Relaxed structures from a DFT study of HfBr2 adsorbed on Si-terminated HfSi(210) (axes b < c < a)

They can include metastable forms and reference structures, such as a clean host or a free molecule. Learned potentials proposed many of the starting structures, and made any amorphous part.

A slab (Br2Hf25Si24), relaxed in rev-vdW-DF2 with the first 20 atoms held:
51
Lattice="11.48 0 0 -4.7718 9.3161 0 0 0 22.5" pbc="T T F"
Si 0.788 1.233 6
Si 4.815 4.577 6
Si -1.598 5.891 6
Si 2.429 9.235 6
Hf 9.566 1.217 6.156
Hf 3.223 2.393 6.156
Hf 7.18 5.875 6.156
Hf 0.837 7.051 6.156
Hf 6.514 2.595 6.669
Hf 0.172 3.771 6.669
Hf 4.129 7.253 6.669
Hf -2.214 8.428 6.669
Si 4.923 0.411 6.825
Si 8.95 3.754 6.825
Si 2.537 5.069 6.825
Si 6.564 8.412 6.825
Si 2.329 3.303 8.543
Si 7.395 4.618 8.543
Si -0.057 7.961 8.543
Si 5.009 9.276 8.543
Hf 4.693 4.587 8.749
Hf 2.303 9.302 8.723
Hf 0.732 1.105 8.758
Hf -1.65 5.768 8.757
Hf 4.03 1.341 9.232
Hf 9.17 2.487 9.249
Hf 1.638 5.98 9.233
Hf 6.806 7.141 9.252
Si 4.086 7.152 9.336
Si -2.311 8.42 9.342
Si 6.45 2.529 9.408
Si 0.068 3.756 9.35
Si 2.513 7.978 11.024
Hf 2.231 3.337 11.189
Hf 7.369 4.538 11.2
Hf -0.158 8.007 11.191
Hf 4.923 9.156 11.243
Si -0.168 2.063 11.345
Si -2.523 6.735 11.338
Si 4.951 3.318 11.379
Hf 1.583 0.08 11.621
Hf -0.809 4.725 11.627
Hf 6.753 1.181 11.745
Hf 4.353 5.917 11.692
Si 3.947 1.209 12.024
Si 9.04 2.568 12.046
Si 6.685 7.213 12.045
Si 1.583 5.883 12.131
Hf 2.902 7.872 13.542
Br 6.636 0.702 14.549
Br 4.354 6.021 14.587

A slab (Br2Hf25Si24), relaxed in rev-vdW-DF2 with the first 20 atoms held:
51
Lattice="11.48 0 0 -4.7718 9.3161 0 0 0 22.5" pbc="T T F"
Si 0.788 1.233 6
Si 4.815 4.577 6
Si -1.598 5.891 6
Si 2.429 9.235 6
Hf 9.566 1.217 6.156
Hf 3.223 2.393 6.156
Hf 7.18 5.875 6.156
Hf 0.837 7.051 6.156
Hf 6.514 2.595 6.669
Hf 0.172 3.771 6.669
Hf 4.129 7.253 6.669
Hf -2.214 8.428 6.669
Si 4.923 0.411 6.825
Si 8.95 3.754 6.825
Si 2.537 5.069 6.825
Si 6.564 8.412 6.825
Si 2.329 3.303 8.543
Si 7.395 4.618 8.543
Si -0.057 7.961 8.543
Si 5.009 9.276 8.543
Hf -1.623 5.749 8.726
Hf 0.72 1.128 8.755
Hf 4.686 4.606 8.754
Hf 2.296 9.267 8.753
Hf 4.036 1.35 9.247
Hf 9.183 2.483 9.235
Hf 1.641 5.989 9.245
Hf 6.78 7.153 9.238
Si 6.456 2.522 9.343
Si -2.319 8.454 9.333
Si 0.08 3.757 9.404
Si 4.059 7.175 9.355
Si -2.568 6.694 11.024
Hf 2.249 3.327 11.196
Hf 7.374 4.506 11.197
Hf -0.204 7.957 11.239
Hf 4.983 9.176 11.197
Si 4.959 3.327 11.342
Si 2.546 7.971 11.343
Si -0.149 2.076 11.381
Hf 6.735 1.237 11.613
Hf 4.334 5.894 11.62
Hf 1.608 0.069 11.694
Hf -0.836 4.787 11.75
Si 4.021 1.206 12.044
Si 9.034 2.494 12.024
Si 1.628 5.835 12.043
Si 6.673 7.159 12.129
Hf -2.422 7.065 13.545
Br 1.696 0.01 14.587
Br -1.284 4.97 14.552
